GAM run on Nb2GaC MAX phase in P63/mmc, under biaxial strain of +1.6% in the (10-10) plane finished: theoretical energy band gap = 0.00 eV
rVV10 run on Sn4SeTe7 in Cm (remark: doubtful: it relaxed to a cell whose proportions differ from the given one's by over 8%) finished: volume = 34.7 Å³ per atom